First-principles data

Q: What does DFT-r2SCAN give for YScB2O6 (P-1)?
A: The density is 4.10 g/cm³, the energy above competing phases is 23 meV/atom and the cohesive energy is 7.06 eV/atom.

Q: What does DFT-r2SCAN give for SnHfN2 (#166)?
A: The density is 9.66 g/cm³, the energy above competing phases is 418 meV/atom and the states at Fermi level is 0.06 per eV per atom.